In$_2$SnS (space group I$\bar{4}$2d) by HSE -> calculated band gap E$_g$ 0.26 eV
YBiO$_4$ (space group P2/c) by GW (G₀W₀@r2SCAN) -> calculated E$_g$ (direct) 2.33 eV, quasiparticle weight at the valence band maximum 0.71, renormalisation factor Z at the conduction-band minimum 0.77, calculated E$_{gap}$ with SO coupling 2.30 eV, calculated minimum direct band gap with spin-orbit coupling 2.36 eV
Gd3Ag3GeSi2 (space group P-62m) by r²SCAN -> volume per atom 20.7 Å³ per atom
Mg$_{13}$Rh (space group C2/m) by r²SCAN -> unscreened intraband plasma energy 4.51 eV, smallest principal value of unscreened ħω_p 4.40 eV, lowest plasmon energy 11.20 eV, plasmonic FOM (−Re ε/Im ε) at 633 nm 1.2, solar absorptance of an opaque sample 21 %, T$_{vis}$ of a 10 nm film 19 %